DFT results

Crystal; Space group; Case; Theory; Result
Li3In3Ga2Nb4O8; P-3; -; r²SCAN; formation energy -1.96 eV per atom
AuAl; Pnma; (110) surface; r²SCAN; work function 4.44 eV
CdBe₆H₁₂; R-3, No. 148; (40-41)-oriented surface, against: Si; band alignment (HSE06, as a correction to r2SCAN+rVV10); "barrier for electrons from silicon by HSE06 at the most stable face 2.29 eV; barrier for holes from silicon by HSE06 at the most stable face -0.19 eV; limiting barrier from silicon by HSE06 -0.19 eV"
Mg2CuIn8; P4/mmm; (113) surface; r²SCAN; work function 3.93 eV
SrO; P6₃/mmc, No. 194; -; a calculation of effective masses (r2SCAN on HSE06's structure, without spin-orbit coupling); holes' distance to the next band at their edge 0.81 eV
OsAsP; Pmn2₁, No. 31; -; r2SCANh; theoretical band gap 1.37 eV
Sr3B3N4SCl; Cmc21; -; r2SCAN+rVV10; net magnetic moment 0.00 μB per atom
cubic N2O4; Im-3; -; r2SCAN+rVV10; "hole self-trapping energy 0.70 eV; depth of the self-trapped hole's level 1.82 eV"
Cs₂WO₃F₄; Cmc2₁, No. 36; -; r2SCAN+rVV10; "shear modulus 7 GPa; Young's modulus 19 GPa"
InNHF; P2₁2₁2₁, No. 19; -; HSE06+D3; net magnetic moment 0.00 μB per atom
CuNaI₂; P3m1, No. 156; -; r²SCAN; "density 4.60 g/cm³; energy above competing phases 83 meV/atom; cohesive energy 2.64 eV/atom"
Ga₅In₃Zn₈O₂₀; R3m, No. 160; -; DD-RSH-CAM with spin-orbit coupling; theoretical band gap 3.96 eV